α-germanium(II) telluride, biaxial ε_∥ = -1.5%, (0001) plane
functional: PBEsol
energy relative to the unstrained cell: 3.963 meV/atom
mean in-plane stress, positive in tension: -1.591 GPa

ZrGeSi2O8 (Pm)
functional: PBEsol
hole mass (harmonic mean over directions): 1.653 m_e
shear modulus (Hill average): 142.6 GPa
Young's modulus (Hill average): 359.1 GPa

InGa4Sb3As2 (R3m)
functional: PBEsol
volume: 27.3 Å³ per atom

Y2InGaO6 (P-6m2)
functional: WC
hole mass (harmonic mean over directions): 1.148 m_e

anti-Ruddlesden-Popper Ca4Sb2O, biaxial ε_∥ = -0.8%, (001) plane
functional: PBEsol
strain normal to the (001) plane: 0.484 %

VMoN2 (P4/mmm), at the lattice parameters of TiMoN2
functional: PBEsol
magnetic moment: 0.10 μB per atom

TiVC2 (P4/mmm)
functional: PBEsol
elastic Debye temperature: 975.5 K

GaInAsSb (R3m), +1.5% uniaxial strain along [0001]
functional: SevenNet-0 (machine-learned potential)
energy relative to the unstrained cell: 1.150 meV/atom
uniaxial stress, positive in tension: 0.831 GPa

CdZnSSe (Pmm2), external pressure of 0.5 GPa
functional: PBEsol
hole mass (harmonic mean over directions): 0.238 m_e

ZrTi2GeO8 (Cm), +4.5% shear strain between [100] and [010]
functional: PET-OMat-S (machine-learned potential)
energy relative to the unstrained cell: 2.459 meV/atom
shear stress: 1.514 GPa

BiGaO3 (Pm-3m)
functional: MACE-MPA-0+D3(BJ) (machine-learned potential)
shear modulus (Hill average): 84.87 GPa
Young's modulus (Hill average): 221.9 GPa
elastic constant C11: 285.0 GPa
elastic constant C12: 145.7 GPa
elastic constant C44: 96.86 GPa
Poisson's ratio (Hill average): 0.307

CsPbBr2Cl (P4/mmm), biaxial ε_∥ = +1%, (110) plane
functional: PET-MAD-S 1.6 (machine-learned potential)
volume: 40.5 Å³ per atom